Compound & Symmetry & System & Functional & Remark & Result \\
\hline
NbIr2 & C2/m & in the CrIr2 lattice & DFT (r2SCAN) & - & avg. NN distance rNN 2.604 Å; mean Nb-site bond distance (CN = 12) 2.662 Å \\
LaVO3 & Imma & in the LaCrO3 lattice & DFT (r2SCAN) & - & avg. NN distance rNN 2.054 Å; mean V-site bond distance (CN = 6) 1.973 Å \\
Sc4P3Bi & Pm-3m & in the Y4P3Bi lattice & DFT (r2SCAN) & - & avg. NN distance rNN 2.929 Å; mean Sc-site bond distance (CN = 6) 2.929 Å \\
L10 FePd & - & spin spiral with a rotation angle of 120° & DFT (PBEsol) & - & avg. NN distance rNN 2.644 Å \\
MoC & P6_3/mmc & in the MoN lattice & DFT (PBEsol) & - & avg. NN distance rNN 2.160 Å; mean C-site bond distance (CN = 6) 2.160 Å \\
La4IrRh3Au2 & Cm & +2.25% uniaxial strain along [100], other dimensions held & DFT (r2SCAN) & - & avg. NN distance rNN 2.797 Å; shortest La–neighbor distance in the first coordination shell 2.901 Å; longest La–X distance (X = first-shell neighbor) 3.524 Å \\
ScB6As7 & R3 & in the AlB6As7 lattice & DFT (r2SCAN) & - & avg. NN distance rNN 2.089 Å; mean Sc-site bond distance (CN = 4) 2.509 Å \\
SiSeS & P-4m2 & in the GeSeS lattice & rev-vdW-DF2 & - & avg. NN distance rNN 2.276 Å; mean Si-site bond distance (CN = 4) 2.276 Å \\
Co5Ge3 & Cmmm & (010)-plane biaxial strain: +2.4%, cell clamped out of plane & DFT (PBEsol) & - & avg. NN distance rNN 2.428 Å; shortest Co–neighbor distance in the first coordination shell 2.355 Å; longest Co–X distance (X = first-shell neighbor) 2.805 Å \\
Ni4AuIn & C2/m & on the lattice of Pd4AuIn & DFT (r2SCAN) & - & avg. NN distance rNN 2.665 Å; mean Ni-site bond distance (CN = 12) 2.830 Å \\
WPd8 & I4/mmm & +3.6% [100]/[001] shear strain & DFT (r2SCAN) & - & avg. NN distance rNN 2.693 Å; shortest W–neighbor distance in the first coordination shell 2.696 Å; longest W–X distance (X = first-shell neighbor) 2.757 Å \\
Rh4CuAl3 & R-3m & +1% strain along [1-100], no Poisson relaxation & DFT (r2SCAN) & - & avg. NN distance rNN 2.550 Å; shortest Al–neighbor distance in the first coordination shell 2.533 Å; longest Al–X distance (X = first-shell neighbor) 3.015 Å \\
KLaSe2 & R-3m & in the KSmSe2 lattice & DFT (PBEsol) & - & avg. NN distance rNN 3.032 Å; mean La-site bond distance (CN = 6) 2.962 Å \\
Hf3S5Te & P3m1 & +1.5% shear strain between [11-20] and [0001] & r2SCAN+D3(BJ) & - & avg. NN distance rNN 2.571 Å; shortest Hf–neighbor distance in the first coordination shell 2.505 Å; longest Hf–X distance (X = first-shell neighbor) 2.550 Å \\
Na2TiF6 & P-31m & on the lattice of Na2ZrF6 & DFT (PBEsol) & - & avg. NN distance rNN 2.001 Å; mean Ti-site bond distance (CN = 6) 1.890 Å \\
Ru6Pt6CuNi3 & Fmm2 & on the lattice of Ru6Co6CuNi3 & DFT (r2SCAN) & - & avg. NN distance rNN 2.523 Å; mean Pt-site bond distance (CN = 12) 2.576 Å \\
Ag2Cr3TaS8 & R-3m & moments aligned ↑↑↓ & DFT (PBEsol) & - & avg. NN distance rNN 2.395 Å \\
Sc3Pd2Al4 & P-6 & in the Sc3Pd2In4 lattice & DFT (r2SCAN) & - & avg. NN distance rNN 2.760 Å; average distance from the Al site to its first coordination shell 2.891 Å \\
YbI2 & Pnnm & +1.8% [001]/[100] shear strain & hybrid DFT (HSE06) & - & avg. NN distance rNN 3.106 Å; shortest I–neighbor distance in the first coordination shell 3.106 Å; longest I–X distance (X = first-shell neighbor) 3.150 Å \\
Si2N2O & Cmc21 & +2.4% shear strain between [100] and [001] & hybrid DFT (HSE06) & - & avg. NN distance rNN 1.661 Å; shortest O–neighbor distance in the first coordination shell 1.622 Å; longest O–X distance (X = first-shell neighbor) 1.623 Å \\
L10 CoPt & P4/mmm & spins 120° spiral & DFT (PBEsol) & - & avg. NN distance rNN 2.623 Å \\
Zr2HfPdSi4 & Pm & +3.6% strain along [100], no Poisson relaxation & DFT (r2SCAN) & - & avg. NN distance rNN 2.555 Å; shortest Zr–neighbor distance in the first coordination shell 2.736 Å; longest Zr–X distance (X = first-shell neighbor) 3.063 Å \\
Sb4TeSe3Cl4 & P3m1 & -2.4% biaxial strain in the (0001) plane, other dimensions held & HSE06+D3 & - & avg. NN distance rNN 2.689 Å; shortest Cl–neighbor distance in the first coordination shell 2.624 Å; longest Cl–X distance (X = first-shell neighbor) 3.031 Å \\
A15 Cr3Ir & - & (001) in-plane biaxial strain of +1.5% & DFT (r2SCAN) & doubtful & avg. NN distance rNN 2.349 Å; strain component in the direction normal to (001) -1.247 % \\